crystal, symmetry, system, method, remark, result, measured
cubic NaBaHgBi (110), F4̄3m, 11.3 Å thick, PBEsol, -, surface energy per unit area 0.4 J m⁻², -
tetragonal Sc₅Bi₄Se, I4/mmm, -, PBEsol, -, E_f -0.9 eV atom⁻¹, -
trigonal Ba₃FeSb₂O₆, P3̄m1, "neutral Sb vacancy (V_Sb), 36-atom simulation cell", PBEsol, not the ground state, "near-Fermi-level density of states (DOS, window half-width ≈ 0.4 eV) 0.341 states/eV per atom; spin polarization near the Fermi level -37.73 %; M_tot per cell 11.73 μ_B; largest local spin magnetic moment μ_spin 3.299 μ_B", -
potarite (PdHg), P4/mmm, -, r2SCAN, -, unit-cell parameter a 3.050 Å; lattice constant c 3.801 Å; density ρ 14.41 g/cm³; average nearest-neighbor distance 2.875 Å; average distance from Pd to its 12 nearest neighbors 2.933 Å, "a = 3.02, c = 3.706 Å (potarite, tetragonal), density 15.09 g/cm³ (potarite, tetragonal, from X-ray cell)"
tetragonal zircon BiVO4, I41/amd, "Ti substituting for V, 1 in 6", HSE06, -, theoretical largest energy gap near the Fermi level 3.210 eV; theoretical gap between the highest occupied and lowest unoccupied levels 0.000 eV, -
tetragonal Ba₂CdH₆, I4/mmm, "neutral H vacancy (V_H) (12-fold site), 45-atom simulation cell", r2SCAN+rVV10, -, M_tot per cell 1 μ_B; largest local spin magnetic moment μ_spin 0.037 μ_B, -
monoclinic MgZn₅SSe₅, Pm, "neutral Zn vacancy (V_Zn) (site 1 of 5), 24-atom host supercell, chemical potentials taken from the elemental phases", r2SCAN, doubtful: it includes the strain energy of another functional's geometry, E_f 3.8 eV, -
cubic MgRuNiGa (110), F4̄3m, 4.2 Å thick, r2SCAN, -, workfunction 3.8 eV, -
tetragonal BaPtGe₃, I4mm, -, HSE06, -, "near-Fermi-level density of states (DOS, window half-width ≈ 0.4 eV) 0.287 states/eV per atom", -
CaHfNi2, P4/mmm, -, PBEsol, -, theoretical band gap E_g 0.0 eV, -
triclinic W₄STe₇, P1, "Ta atom occupying a W lattice site (Ta_W) (site 1 of 4), site fraction 1/8", rVV10, doubtful: it relaxed to a cell whose proportions differ from the given one's by over 8%, theoretical largest energy gap near the Fermi level 0.527 eV; theoretical gap between the highest occupied and lowest unoccupied levels 0.000 eV, -
tetragonal ZrTi₃Ge₂ (100), I4mm, 7.4 Å thick, HSE06, doubtful: it includes the strain energy of another functional's geometry, surface energy per unit area 2.2 J m⁻², -
tetragonal Sr₂PdIn₂Sn₄, I4/mmm, -, BEEF-vdW, -, "near-Fermi-level density of states (DOS, window half-width ≈ 0.4 eV) 0.489 states/eV per atom", -
hexagonal SnBr₂ (101̄1), P6₃/m, 8.1 Å thick, HSE12s, -, theoretical minimum vertical band gap 3.661 eV, bulk SnBr2 (Pnma): band gap 3.4 eV
tetragonal SrRhPdP₂, I4̄m2, "In atom occupying a Pd lattice site (In_Pd), site fraction 1/5", r2SCAN+SOC, -, "near-Fermi-level density of states (DOS, window half-width ≈ 0.4 eV) 0.501 states/eV per atom", -
Sr2ZnGe2OS6, P-421m, "Bi substituting for S (next to 1 Ge), 1 in 12", r2SCAN, -, M_tot per cell 1 μ_B; largest local spin magnetic moment μ_spin 0.371 μ_B, -
tetragonal TaRh₅Ga₄, P4/mmm, "neutral Rh vacancy (V_Rh) (14-fold site), 40-atom simulation cell", r2SCAN, -, "near-Fermi-level density of states (DOS, window half-width ≈ 0.4 eV) 0.373 states/eV per atom", -
kesterite-type Ag₂ZnGeSe₄, -, "Sn atom occupying a Ge lattice site (Sn_Ge), site fraction 1/5", MACE-MPA-0 (machine-learned potential), -, energy of substitution -0.3 eV, -
hexagonal Pd₅Zn, P6̄2m, -, PBEsol, -, "near-Fermi-level density of states (DOS, window half-width ≈ 0.2 eV) 1.410 states/eV per atom; isotropic shear modulus μ (Hill approximation) 51.95 GPa; Hill-averaged Young's modulus 142.8 GPa; C11 268.3 GPa; C12 162.0 GPa; C13 141.5 GPa", -
tetragonal Yb₂MnS₄, I4₁/amd, "P atom occupying a S lattice site (P_S), site fraction 1/16", SCAN+rVV10, 4f moments left out, "near-Fermi-level density of states (DOS, window half-width ≈ 0.4 eV) 0.131 states/eV per atom; spin polarization near the Fermi level 95.00 %; M_tot per cell 19 μ_B; largest local spin magnetic moment μ_spin 4.353 μ_B", -
monoclinic CaMnF₆ (010), C2/m, 8.6 Å thick, r2SCAN+rVV10, -, theoretical band gap E_g 1.9 eV, -
cubic Mg₄TeS₃O₁₆, P4̄3m, -, SevenNet-l3i5 (machine-learned potential), -, V/N 22 A^3/atom, -
stannite Cu₂CdGeTe₄, -, "Mn atom occupying a Cd lattice site (Mn_Cd), site fraction 1/5", r2SCAN, -, energy of substitution 0.0 eV, -
GdIr2Si2, I4/mmm, "(100) surface, 8.1 Å film", v2-sregTM, not the ground state, "near-Fermi-level density of states (DOS, window half-width ≈ 0.2 eV) 0.606 states/eV per atom; spin polarization near the Fermi level -1.11 %; largest local spin magnetic moment μ_spin 6.822 μ_B", -